CdInCl3 [Pnma] by r2SCAN+rVV10 -> per-atom electron population of the occupied Cd(4d) states 10, mean energy of the filled cadmium 4d states measured from the valence band edge -8.13 eV, per-atom electron population of the occupied In(5s) states 1.9, mean energy of the filled indium 5s states measured from the valence band edge -2.19 eV, per-atom electron population of the occupied In(5p) states 0.8, per-atom electron population of the occupied Cl(3p) states 5.6
Ca2Sb3 [Pnna] by r2SCAN+rVV10 -> per-atom electron population of the occupied Sb(5s) states 1.8, band center ε_5s − E_F of occupied Sb states -9.19 eV, per-atom electron population of the occupied Sb(5p) states 4.0, band center ε_5p − E_F of occupied Sb states -2.55 eV
Ba2HfO2S2 [I4/mmm] by r²SCAN -> per-atom electron population of the occupied Ba(5p) states 5.9, mean energy of the filled barium 5p states measured from the valence band edge -11.18 eV, per-atom electron population of the occupied Hf(5d) states 2.0, mean energy of the filled hafnium 5d states measured from the valence band edge -3.00 eV, per-atom electron population of the occupied O(2p) states 5.1, mean energy of the filled oxygen 2p states measured from the valence band edge -2.64 eV
SrLa2Pd [Cmcm] by r²SCAN -> per-atom electron population of the occupied La(5d) states 2.3, band center ε_5d − E_F of occupied La states -1.20 eV, per-atom electron population of the occupied La(4f) states 0.1, band center ε_4f − E_F of occupied La states -1.63 eV, per-atom electron population of the occupied Pd(4d) states 9.3, band center ε_4d − E_F of occupied Pd states -3.33 eV
Ba8Pt2AuIn [P2/m] by r²SCAN -> per-atom electron population of the occupied Ba(5p) states 6.0, band center ε_5p − E_F of occupied Ba states -14.49 eV, per-atom electron population of the occupied Pt(5d) states 9.5, band center ε_5d − E_F of occupied Pt states -3.03 eV, per-atom electron population of the occupied Au(5d) states 9.9, band center ε_5d − E_F of occupied Au states -4.83 eV
C3H5N3O4S [P-1] by r2SCAN+rVV10 -> per-atom electron population of the occupied N(2p) states 3.8, mean energy of the filled nitrogen 2p states measured from the valence band edge -4.51 eV, per-atom electron population of the occupied S(3p) states 1.5, mean energy of the filled sulfur 3p states measured from the valence band edge -6.72 eV
Na2HfTe3 [C2/m] by r2SCAN+rVV10 -> per-atom electron population of the occupied Hf(5d) states 2.7, per-atom electron population of the occupied Te(5s) states 1.8, mean energy of the filled tellurium 5s states measured from the valence band edge -10.58 eV, per-atom electron population of the occupied Te(5p) states 4.8, mean energy of the filled tellurium 5p states measured from the valence band edge -2.11 eV
DyRhSn [P-62m] by r²SCAN -> per-atom electron population of the occupied Dy(5d) states 2.1, band center ε_5d − E_F of occupied Dy states -2.38 eV, per-atom electron population of the occupied Rh(4d) states 8.4, band center ε_4d − E_F of occupied Rh states -2.29 eV, per-atom electron population of the occupied Sn(5s) states 1.3, band center ε_5s − E_F of occupied Sn states -7.78 eV
W2FeNi6 [C2/m] by r²SCAN -> per-atom electron population of the occupied W(5d) states 5.1, band center ε_5d − E_F of occupied W states -3.60 eV, per-atom electron population of the occupied Fe(3d) states 6.8, band center ε_3d − E_F of occupied Fe states -2.77 eV, per-atom electron population of the occupied Ni(3d) states 8.8, band center ε_3d − E_F of occupied Ni states -2.28 eV
Bi2CdZrO6 [R3] by r²SCAN -> per-atom electron population of the occupied Bi(6s) states 1.8, mean energy of the filled bismuth 6s states measured from the valence band edge -8.12 eV, per-atom electron population of the occupied Bi(6p) states 1.3, mean energy of the filled bismuth 6p states measured from the valence band edge -3.46 eV, per-atom electron population of the occupied Cd(4d) states 9.9, mean energy of the filled cadmium 4d states measured from the valence band edge -6.56 eV
GdMoO4 [I41/amd] by r2SCAN+U -> per-atom electron population of the occupied Gd(5d) states 1.1, mean energy of the filled gadolinium 5d states measured from the valence band edge -5.34 eV, per-atom electron population of the occupied Gd(4f) states 7.1, mean energy of the filled gadolinium 4f states measured from the valence band edge -4.72 eV, per-atom electron population of the occupied Mo(4d) states 3.6, mean energy of the filled molybdenum 4d states measured from the valence band edge -5.81 eV
BaPd5In2 [Immm] by r²SCAN -> per-atom electron population of the occupied In(5p) states 1.9, band center ε_5p − E_F of occupied In states -3.15 eV